Computed values

Within the study of doping limits (r²SCAN, against HSE06's band edges), SrSnS3 [Pnma, orthorhombic] is found to have a n-type doping limit below the conduction-band bottom of -0.23 eV and a p-type doping limit above the valence-band top of 0.35 eV.
La2O2(CO3) [C2/c] was studied in DFT (r2SCAN), where its theoretical band gap equals 4.3 eV.